Simulation summary

PbMg7Zn4O12 (P3m1) by r2SCANh => formation energy -2.22 eV/atom